Calculated properties

DFT (r2SCAN) predicts that an O atom (bonded to 2 Ga and 1 Zn; 3.52 Å from the defect) at an O vacancy holding one H (charge +1; as H on metal; the missing O was bonded to 2 Ga and 1 Zn; nearest metals Ga at 1.6 Å, Ga at 2.0 Å, Zn at 2.5 Å, Zn at 3.1 Å and Zn at 3.3 Å) in amorphous oxide of Ga and Zn in the atomic ratio 1:1 (remark: such values missed their lab check; a learned potential made the glass) has a quadrupole coupling C_Q of ¹⁷O of 4.95 MHz and a field-gradient asymmetry η of 0.75. LAK on r2SCAN geometries gives an O atom (bonded to 2 Ga and 1 Zn; 2.89 Å from the defect) at an O vacancy holding two H (charge 0; as two H on metals; the missing O was bonded to 2 Ga and 1 Zn; nearest metals Ga at 1.7 Å, Zn at 1.8 Å, Ga at 2.1 Å, Ga at 3.0 Å and Ga at 3.3 Å) in amorphous Ga-Zn oxide (Ga:Zn = 2:1) (remark: such values missed their lab check; a learned potential made the glass) a quadrupole coupling C_Q of ¹⁷O of 4.45 MHz. DFT (r2SCAN) gives an O atom (neighbours Ga at 1.83 Å (which has 4 O), Ga at 1.97 Å (5 O), In at 2.16 Å (5 O); 3.82 Å from the defect) at an O vacancy (charge 0; the missing O was bonded to 1 Ga and 2 Zn; nearest metals Zn at 1.5 Å, Ga at 1.7 Å, Zn at 1.9 Å, Ga at 3.2 Å and In at 3.6 Å) in amorphous indium gallium zinc oxide with an atomic ratio of In:Ga:Zn = 1:4:1 (remark: such values missed their lab check; a learned potential made the glass; includes a lasting rearrangement of the glass) a quadrupole coupling C_Q of ¹⁷O of 4.33 MHz and a field-gradient asymmetry η of 0.41. DFT (r2SCAN) gives an O atom (bonded to 2 In and 1 Ga; 3.57 Å from the defect) at an O vacancy (charge +2; the missing O was bonded to 3 In and 1 Ga; nearest metals In at 2.0 Å, In at 2.1 Å, Ga at 2.3 Å, In at 2.5 Å and Ga at 3.3 Å) in amorphous In-Ga oxide (In:Ga = 1:1) (remark: such values missed their lab check; a learned potential made the glass; the sign means little, as η is near 1) a quadrupole coupling C_Q of ¹⁷O of 4.10 MHz and a field-gradient asymmetry η of 0.94. LAK on r2SCAN geometries predicts that an O atom (bonded to 2 In and 1 Ga; to 3 In and 1 Ga without the defect; 1.72 Å from the defect) at interstitial H (charge -1; as a hydroxyl; nearest metals Ga at 2.4 Å, In at 2.6 Å, Ga at 2.8 Å, In at 3.0 Å and In at 3.1 Å) in amorphous oxide of In and Ga in the atomic ratio 2:1 (remark: such values missed their lab check; a learned potential made the glass; metals trap two of the electrons, and in HSE06 such forms are almost never as stable as charge +1) has a quadrupole coupling C_Q of ¹⁷O of 3.21 MHz. LAK on r2SCAN geometries predicts that an O atom (of a hydroxyl; neighbours Zn at 2.01 Å (which has 4 O), Zn at 2.05 Å (4 O), In at 2.42 Å (5 O); H at 0.997 Å; 1.0 Å from the defect) at an O vacancy holding two H (charge +2; as one H on metal and a hydroxyl; the missing O was bonded to 2 In and 2 Zn; nearest metals In at 2.1 Å, In at 2.2 Å, Zn at 2.6 Å, Zn at 3.1 Å and Zn at 3.2 Å) in amorphous indium gallium zinc oxide with an atomic ratio of In:Ga:Zn = 2:1:3 (remark: such values missed their lab check; a learned potential made the glass) has a quadrupole coupling C_Q of ¹⁷O of -4.43 MHz and a field-gradient asymmetry η of 0.20. LAK on r2SCAN geometries gives an O atom (bonded to 1 In and 2 Ga; 3.28 Å from the defect) at an O vacancy (charge +2; the missing O was bonded to 3 Ga; nearest metals Ga at 1.4 Å, Ga at 2.2 Å, Ga at 2.4 Å, Ga at 3.4 Å and Ga at 3.5 Å) in amorphous oxide of In and Ga in the atomic ratio 1:5 (remark: such values missed their lab check; a learned potential made the glass; the structure isn't a minimum in HSE06; includes a lasting rearrangement of the glass) a quadrupole coupling C_Q of ¹⁷O of 5.48 MHz. HSE06 on r2SCAN geometries predicts that an O atom (bonded to 2 In and 1 Ga; 3.59 Å from the defect) at an O vacancy holding one H (charge -1; as H on metal; the missing O was bonded to 2 In and 2 Ga; nearest metals Ga at 1.6 Å, In at 2.1 Å, Ga at 2.2 Å, In at 2.8 Å and Zn at 3.4 Å) in amorphous indium gallium zinc oxide with an atomic ratio of In:Ga:Zn = 3:2:1 (remark: such values missed their lab check; a learned potential made the glass; it may ionize in a larger cell; metals trap two of the electrons, and in HSE06 such forms are almost never as stable as charge +1) has a quadrupole coupling C_Q of ¹⁷O of 5.11 MHz.